DFT results

WSSe [P-3m1] | PBE+D3(BJ) | formation energy: -0.75 eV per atom
Hg3S2Se [I-4m2], (100) surface, 8.4 Å film | DFT-PBE (remark: doubtful: it includes the strain energy of another functional's geometry) | surface energy: 0.20 J/m²
Pb2GaVO6 [P4/mmm] | PET-OMat-S (machine-learned potential) | volume: 12.2 Å³ per atom
Ge3C (11-20) surface [P3m1], thickness t = 7.1 Å | DFT (LDA) | surface energy: 0.57 J/m²